Compound  Space group  Case  Method  Result
NbNi9Si2  P4/mmm  -  MS-B86bl  electronic density of states near the Fermi level (within about 0.4 eV) 0.529 states/eV per atom
Mg4LaZn8  C2/m  neutral Zn-site vacancy (VZn) (site 2 of 4), pure-element reservoirs, 26-atom supercell  r2SCAN  E_form 1.15 eV
La3LuO4Bi4S8  I4mm  -  rev-vdW-DF2  computed VBM–CBM gap 0.79 eV
Ti3AlB4  Pmmm  neutral B vacancy (8-fold site), 32-atom cell  r2SCAN+rVV10  electronic density of states near the Fermi level (within about 0.4 eV) 0.377 states/eV per atom